{"compound": "dissociation of an isolated ReOF5 molecule into ReF5 and O⁻ upon capture of a free electron", "method": "CCSD(T)//ωB97X-D3(BJ)", "remark": "not checked against measurements; some of this molecule's thresholds have a large triples correction", "0 K thermochemical limit for the reaction [eV]": 3.67}
{"compound": "4H-silicon carbide", "system": "vacancy on the C sublattice complexed with a vanadium atom occupying a Si lattice site, 4H polytype, charge +1, spin 1, on the hexagonal site of C and the hexagonal site of Si, about C3v symmetry, nucleus: Si with 4 C at 1.88 to 1.91 Å, 5.23 Å from the atom with the most spin, mean of 6 alike", "method": "HSE06", "net spin within the atom's Voronoi cell [electrons]": 0.004, "p-orbital spin population in the atom's PAW sphere [electrons]": 0.002, "integrated d spin density inside the atomic PAW sphere [electrons]": 0.001}
{"compound": "amorphous In2O3", "system": "O atom (of a hydroxyl; neighbours In at 2.23 Å (which has 5 O), In at 2.27 Å (6 O), In at 2.42 Å (6 O); H at 0.993 Å; 0.99 Å from the defect) at interstitial H (charge -1; as a hydroxyl; nearest metals In at 2.6 Å, In at 2.7 Å, In at 2.7 Å, In at 2.8 Å and In at 2.9 Å)", "method": "r2SCAN", "remark": "not checked against measurements; a learned potential made the glass; it may ionize in a larger cell; metals trap two of the electrons, and in HSE06 such forms are almost never as stable as charge +1; includes a lasting rearrangement of the glass; without the cell's charged background, about 0.2 eV higher per unit of positive charge; with the core hole its sign may differ", "O 1s BE shift (initial state only) vs. mean O BE of the defect-free film [eV]": 0.14, "initial-state ΔBE(O 1s) vs. the same atom without the defect [eV]": -0.15}
{"compound": "amorphous oxide with a metal composition of In:Ga:Zn = 5:1:6", "system": "Ga atom (bonded to 4 O; 3.25 Å from the defect) at an O vacancy with one H 2.7 Å away (charge -1; as H on metal; the missing O was bonded to 2 In and 2 Zn; the metals nearest to the vacant site are In at 1.7 Å, Zn at 1.9 Å, In at 2.0 Å, Zn at 2.7 Å and Ga at 3.6 Å)", "method": "HSE06 on r²SCAN geometries", "remark": "such values missed their lab check; a learned potential made the glass; it may ionize in a larger cell; metals trap two of the electrons, and in HSE06 such forms are almost never as stable as charge +1; the sign means little, as η is near 1", "⁷¹Ga NMR quadrupolar coupling parameter C_Q [MHz]": 21.3}
{"compound": "Al(CH3)3* dissociation to Al(CH3)2* and CH3* on the Al-terminated Al3Ti(110) surface at a precoverage of 15.0 F nm⁻²", "system": "in-plane cell area 1.4 nm²", "method": "harmonic transition-state theory on r²SCAN+rVV10//rev-vdW-DF2", "remark": "the same calculation in rev-vdW-DF2 missed its lab check on clean surfaces' barriers; the surface itself rearranges; the layer has a lower arrangement that the search missed; the saddle has no imaginary mode on a rigid slab; may include a further rebuilding of the surface; the saddle is mainly another motion than the bond's breaking", "log10 of the forward rate constant in s⁻¹ at 200 °C": 4.7, "log10 of the forward rate constant in s⁻¹ at 300 °C": 5.9, "log10 of the forward rate constant in s⁻¹ at 400 °C": 6.7}
{"compound": "SiH3Cl* on Ni/Si-terminated NiSi(111) bearing 0.6 pre-adsorbed 1,4-diisopropyl-1,4-diazabutadiene (iPr-dad) molecules per nm²", "system": "1.54 nm² cell, iPr-dad: 1,4-diisopropyl-1,4-diazabutadiene", "method": "r²SCAN+rVV10//rev-vdW-DF2", "remark": "the same calculation in rev-vdW-DF2 missed its lab check on clean surfaces; an adsorbed state may be short-lived; the clean surface's cell may differ in width", "adsorption energy difference from the bare surface (positive if weaker) [eV]": -0.02}
{"compound": "amorphous Y2O3 network", "system": "reaction Y-O + HBr → Y-Br + H-O of one molecule with one Y-O bond, at one representative 2.21 Å Y–O bond, attacked Y coordinated by 6 O, leaving O by 4 Y at 100°, 104° and 123° to that bond", "method": "r²SCAN+rVV10", "remark": "a learned potential made the glass; other bonds change too; the molecule falls apart with no barrier; the attacked bond doesn't fully break", "zero-point vibrational energy correction to the reaction energy (isolated molecule and bare glass as reactants) [eV]": 0.17}
{"compound": "surface reaction cyclo[CH2CHCHCH2CHCHCHCH]ad → cyclo[CCH2CHCHCHCHCH2CH]ad + Had on Al/Cu-terminated θ-CuAl2(101)", "method": "optB88-vdW//rev-vdW-DF2", "remark": "the same calculation in rev-vdW-DF2 missed its lab check; the surface itself rearranges", "activation energy from the adsorbed reactant [eV]": 1.17}